Task: estimate the r2SCAN result for HfW2N4 [Pnnm].
Answer: magnetization M 0.0 μB per atom

Task: estimate the r²SCAN+rVV10 result for ZnMnSe2 [I-42d].
Answer: magnetization M 0.0 μB per atom

Task: estimate the r²SCAN+rVV10 result for Cl6 Re1 Ru1 [P-31m].
Answer: magnetization M 0.0 μB per atom

Task: estimate the r2SCAN result for Cd1 Pt2 Sr2 [Immm].
Answer: magnetization M 0.0 μB per atom

Q: What does r2SCAN give for Ni4 Sn4 Ti3 V1 [P-43m]?
A: The magnetization M is 0.1 μB per atom.

Q: What does PBE give for Ni6P [Pmmn]?
A: The magnetization M is 0.0 μB per atom.

Task: estimate the r²SCAN+rVV10 result for ThTiF8 [P4/nbm].
Answer: magnetization M 0.0 μB per atom

Task: estimate the r2SCAN result for Co3 Fe1 Ga1 Se6 [P6₃].
Answer: magnetization M 0.0 μB per atom

Q: What does r2SCAN give for Fe2VAl [Fm-3m]?
A: The magnetization M is 0.0 μB per atom.

Task: estimate the r2SCAN result for Al2 Fe1 Lu1 [Cmcm].
Answer: magnetization M 0.5 μB per atom

Task: estimate the r2SCAN result for β-NbON.
Answer: magnetization M 0.0 μB per atom

Task: estimate the r2SCAN result for LiLuMgAg [F-43m].
Answer: magnetization M 0.0 μB per atom

Task: estimate the r²SCAN+D4 result for F1 O4 P1 Te1 [P4/n].
Answer: magnetization M 0.0 μB per atom

Task: estimate the r2SCAN result for C2 Li1 O6 Tl1 [R-3].
Answer: magnetization M 0.0 μB per atom

Q: What does r²SCAN+U give for Mo1 O6 Sr2 Y1 [C2/m]?
A: The magnetization M is 0.0 μB per atom.

Q: What does r2SCAN give for Li2 S4 Si1 Sn1 [I-42m]?
A: The magnetization M is 0.0 μB per atom.